Simulation summary

When SiH(SiH3)2-Cl + H2O (aqueous Si-Cl cleavage assisted by HF, cluster model of halogen-etched Si) (3 further explicit waters, etchant at 1 mol/L, associative path) is calculated with LC-ωPBE-D3(BJ)/SMD//B3LYP-D4 (remark: this method missed its lab check; no saddle was found, so a constrained structure stands in for it), the free energy of the Si–O bond-forming transition state TS1 relative to the isolated reactants at 25 °C is 36.7 kJ mol⁻¹.

We ran PBE0-D3(BJ)/SMD//B3LYP-D4 on the aqueous cleavage of the Ge-Ge bond of GeH3-GeH3 (a cluster model of germanium) by HF2⁻ (3 further explicit waters, etchant at 1 mol/L, direct path with no adduct) (remark: this method missed its lab check; no saddle was found, so a constrained structure stands in for it) and found that its relative Gibbs free energy of TS1 (Ge-F bond making, Ge-Ge bond breaking, 25 °C, separated reactants = 0) is 151.0 kJ mol⁻¹.

When the Si–F bond-breaking reaction of Si(SiH3)3–F, a cluster model for Si following halogen-based etching, with OH⁻(aq) (1 further explicit water, etchant at 1 mol/L, associative path) is calculated with ωB97M-V/SMD//B3LYP-D4 (remark: this method missed its lab check; no saddle was found, so a constrained structure stands in for it; with so few waters the separated reactants lie too high, so the etchant seems too reactive), the activation free energy ΔG‡ from the isolated reactants to TS1 at 25 °C (H transfer with formation of the Si-O bond) is 28.3 kJ mol⁻¹.

We ran ωB97M-V/SMD//B3LYP-D4 on Si-C cleavage by OH⁻(aq) in SiF3-CH2SiH3 (cluster model for SiC or SiCO) (3 further explicit waters, etchant at 1 mol/L, associative path) (remark: this method missed its lab check; no saddle was found, so a constrained structure stands in for it) and found that its activation free energy ΔG‡ from the isolated reactants to TS1 at 25 °C (H transfer with formation of the Si-O bond) is 35.5 kJ mol⁻¹.